Computed values

formula	symmetry	system	functional	remark	highest optical phonon frequency at Γ [cm-1]
Sc2InAl2N5	I4mm	-	PET-OMAD-S (machine-learned potential)	without LO-TO splitting	776
MoN2F4	P-1	at 4 GPa	rVV10	without LO-TO splitting	2322
rhombohedral KNa2Au3P2	R-3m	[1-100], [0001] shear strain component = +4.5%	DFT (PBEsol)	without LO-TO splitting	357
monoclinic Ti2V3C4	C2/m	at a pressure of 8 GPa	DFT (r2SCAN)	without LO-TO splitting	773
tetragonal KLiZnTe2	I-4m2	-	PET-OMat-S (machine-learned potential)	without LO-TO splitting	322
tetragonal Ta2W2Mo	I4mm	-	MACE-MPA-0 (machine-learned potential)	without LO-TO splitting	229
KSe	P63/mmc	-	Hartree-Fock	without LO-TO splitting	281
CrB-type YGe	-	(001) plane strained biaxially by +1.6%, remaining dimensions unchanged	DFT (PBEsol)	without LO-TO splitting	202